{"compound": "Ce2AmN3", "space_group": "Immm", "method": "DFT (r2SCAN)", "modulus of the Ce atomic spin moment with SO coupling [μB]": 0.38, "modulus of the Am atomic spin moment with SO coupling [μB]": 5.49}
{"compound": "Ru4IrGa5", "space_group": "P4/mmm", "method": "DFT (r2SCAN)", "modulus of the Ru atomic spin moment with SO coupling [μB]": 0.09, "spin contribution to the total magnetic moment with SOC [μB per formula unit]": 0.38}
{"compound": "AgReBr6", "space_group": "R-3", "method": "r²SCAN+rVV10", "modulus of the Re atomic spin moment with SO coupling [μB]": 1.37, "spin contribution to the total magnetic moment with SOC [μB per formula unit]": 1.94}
{"compound": "CoNi4Ir", "space_group": "P-1", "method": "DFT (r2SCAN)", "modulus of the Co atomic spin moment with SO coupling [μB]": 2.11, "modulus of the Ni atomic spin moment with SO coupling [μB]": 0.86, "modulus of the Ir atomic spin moment with SO coupling [μB]": 0.80, "spin contribution to the total magnetic moment with SOC [μB per formula unit]": 5.98}
{"compound": "Sc2CrTeO8", "space_group": "Cmmm", "method": "DFT (r2SCAN)", "modulus of the Cr atomic spin moment with SO coupling [μB]": 1.71}
{"compound": "CeAuSi", "space_group": "P-6m2", "method": "DFT (r2SCAN)", "modulus of the Ce atomic spin moment with SO coupling [μB]": 0.99, "spin contribution to the total magnetic moment with SOC [μB per formula unit]": 1.17}
{"compound": "FrTi2Cl7", "space_group": "P21/m", "method": "r²SCAN+U+rVV10", "modulus of the Ti atomic spin moment with SO coupling [μB]": 0.79}
{"compound": "CuHfF6", "space_group": "C2/m", "method": "DFT (r2SCAN)", "modulus of the Cu atomic spin moment with SO coupling [μB]": 0.81}
{"compound": "TiTa5Mo4", "space_group": "P4/mmm", "method": "DFT (r2SCAN)", "modulus of the Ti atomic spin moment with SO coupling [μB]": 0.37}
{"compound": "Zn2FeTaO6", "space_group": "P21/m", "method": "r²SCAN+U", "modulus of the Fe atomic spin moment with SO coupling [μB]": 4.02}
{"compound": "Na3GdAt6", "space_group": "C2", "method": "r²SCAN+rVV10", "modulus of the Gd atomic spin moment with SO coupling [μB]": 6.99, "spin contribution to the total magnetic moment with SOC [μB per formula unit]": 6.99}
{"compound": "K3Bi2MnSe6", "space_group": "C2/m", "method": "r²SCAN+rVV10", "modulus of the Mn atomic spin moment with SO coupling [μB]": 3.96, "spin contribution to the total magnetic moment with SOC [μB per formula unit]": 4.00}